Calculated properties

Within DFT-HSE06, the radium lead titanium oxide Ra2PbTiO6 [P63/mmc, no. 194] is found to have a calculated bandgap energy of 1.87 eV. the beryllium rhenium oxide BeRe2O8 [P-3m1, no. 164] was studied in DFT-HSE06, where its calculated bandgap energy equals 5.01 eV.